When the N(O) defect (site 2 of 3) in CrO3 (space group Ama2) (1 out of 24) is calculated with PBE+D3(BJ), the unit cell dimension a is 5.767 Å, the b lattice parameter is 8.458 Å, the lattice constant c is 4.743 Å, the average distance from the dopant atom to the nearest neighboring atom is 1.618 Å and the relative change in mean atomic volume is -0.543 %.
We ran DFT (PBE) on the V(Fe)^0 defect in FeTeSe (space group Pmn2_1) (supercell size: 24 atoms) (remark: doubtful: the moment doesn't fit the electron count, so bands are partly filled on this k-mesh) and found that its total magnetization of the cell is 1.365 Bohr magnetons and its highest spin magnetic moment among all atomic sites is 0.325 Bohr magnetons.
We ran r2SCAN+rVV10 on an isolated sheet of InS (space group P6_3/mmc) (1 ML) and found that its reciprocal of the direction-averaged inverse hole effective mass is 4.036 m0.
We ran SCAN on Si8GeCSn6 (space group Amm2) and found that its DOS near E_F (about ±0.4 eV) is 0.137 states/eV per atom.
We ran SevenNet-0 (machine-learned potential) on ordered Cs0.5K1.5AgBi (space group Pm) and found that its cell volume per atom is 39.1 Å^3/atom.
We ran PET-MAD-S 1.6+D3(BJ) (machine-learned potential) on the (110) surface of chalcopyrite CuAlS2 (space group I-42d) (9.4 Å film) and found that its surface energy per unit area is 0.78 J/m^2.
When an isolated sheet of HfSe2 (space group P6_3/mmc) (N = 2 layers) is calculated with PBE+D3(BJ), the cleaving energy is 0.43 J/m^2.
When In3GaSbP3 (space group Amm2) is calculated with MACE-MPA-0 (machine-learned potential), the cell volume per atom is 27.2 Å^3/atom.